{"compound": "orthorhombic perovskite SrMoO3", "space_group": "No. 74", "method": "MS1", "volume [Å³/atom]": 12.7}
{"compound": "RhAu4", "system": "(101) film, about 10 Å thick ({531} on the underlying cubic axes)", "method": "BEEF-vdW", "remark": "doubtful", "density of states within about 0.2 eV of the Fermi energy [states/eV per atom]": 0.782}
{"compound": "Al4NP3", "space_group": "Amm2", "system": "Pb substituting for Al (next to 4 P), 1 in 24", "method": "HSE06", "remark": "doubtful", "ΔE_sub [eV]": 2.97}
{"compound": "Pd2SeS3", "space_group": "No. 4", "method": "PBEsol", "density of states within about 0.4 eV of the Fermi energy [states/eV per atom]": 0.183, "G_Hill [GPa]": 23.03, "Young's modulus E in the Hill approximation [GPa]": 58.26, "polycrystalline Poisson's ratio ν (Hill average)": 0.265, "polycrystalline P-wave velocity [km s⁻¹]": 3.599, "polycrystalline transverse sound velocity [km s⁻¹]": 2.036}
{"compound": "Sn4GeTe5(11-20)", "space_group": "No. 166", "system": "4.4 Å film", "method": "r²SCAN", "calculated band-gap energy [eV]": 0.74}
{"compound": "PbSn2Se2Te(11-20)", "space_group": "No. 156", "system": "4.3 Å film", "method": "HSE06", "average nearest-neighbor distance ⟨dNN⟩ [Å]": 2.808, "slab thickness between the outermost nuclei [Å]": 2.216, "minimum distance between any two atoms [Å]": 2.746}
{"compound": "MgB2C2", "space_group": "Pnnm", "system": "(001) surface, 8.3 Å film", "method": "HSE06", "ionization potential (IP) [eV]": 5.44}
{"compound": "HfPtS2Se2", "space_group": "No. 164", "system": "I_Se defect, 1 in 8", "method": "r²SCAN", "calculated widest band gap in the vicinity of the Fermi level [eV]": 0.988, "calculated energy of the lowest unoccupied state relative to the highest occupied state [eV]": 0.000}
{"compound": "Ti3Pt4Si4", "space_group": "No. 12", "method": "AM05", "density of states within about 0.4 eV of the Fermi energy [states/eV per atom]": 0.557}
{"compound": "Hf3RhCu2Al3", "space_group": "No. 157", "system": "neutral Rh_Al defect, 54-atom cell, from the pure elements", "method": "r2SCAN+SOC", "remark": "doubtful: it includes the strain energy of another functional's geometry", "E_form [eV]": 0.85}
{"compound": "Ga4AlSb5(100)", "space_group": "No. 82", "system": "14.5 Å film", "method": "HISS", "calculated band-gap energy [eV]": 1.20, "measured": "Al0.2Ga0.8Sb (alloy, F-43m): band gap 0.94 eV (300 K, cast ingot, p-type 8.6e17 to 2.8e18 cm-3, optical)"}
{"compound": "Cd6Te4SSe", "space_group": "No. 8", "method": "PET-OMat-S (machine-learned potential)", "incompressibility [GPa]": 38}
{"compound": "Ag3P11", "space_group": "No. 8", "method": "r²SCAN", "length of lattice vector a [Å]": 13.05, "unit-cell edge length b [Å]": 7.590, "lattice constant c [Å]": 6.634}
{"compound": "Co2Pd2Ni(11-20)", "space_group": "No. 160", "system": "7.8 Å film", "method": "HSE06", "remark": "doubtful: it includes the strain energy of another functional's geometry", "surface energy γ [J/m2]": 1.23}
{"compound": "Y3ScO6", "space_group": "No. 148", "method": "LAK", "calculated band-gap energy [eV]": 5.17}
{"compound": "Ge", "space_group": "No. 166", "method": "HSE06", "remark": "doubtful", "incompressibility [GPa]": 82, "measured": "Ge (diamond, Fd-3m): bulk modulus 75 GPa (300 K)"}